Simulation summary

HSE06 hybrid DFT run on tetragonal Ti-Ni compound Ti3Ni in P4/mmm, using the Zr3Ni cell parameters finished: theoretical energy band gap = 0.0 eV
DFT-LDA run on tetragonal La-In-Al compound LaIn2Al2 in I4/mmm finished: theoretical energy band gap = 0.0 eV
HSE06 hybrid DFT run on monoclinic Cd2Ge2AsP3 in C2 finished: theoretical energy band gap = 1.4 eV
HSE06 hybrid DFT run on tetragonal copper zinc tin selenide Cu2ZnSnSe4 in I-42m, [110] axis strained by -2.4%, remaining dimensions unchanged finished: theoretical energy band gap = 0.7 eV [observed: unstrained Cu2ZnSnSe4 (I-4): band gap = 1.0 eV (direct)]